PBEsol + Landauer transport run on 24.7° [110] asymmetric tilt grain boundary (-6 6 5)/(-7 7 1) in fcc Cu (remark: the same calculation in r2SCAN missed its lab check; a lower structure may exist; may depend on the cell's size; may not be converged) finished: AR = 0.222 fΩ m², average probability that an electron coming from the (-6 6 5) grain is reflected = 18.1 %, average probability that an electron coming from the (-7 7 1) grain is reflected = 22.4 %, Landauer G/A = 0.9094 ×10¹⁵ S/m²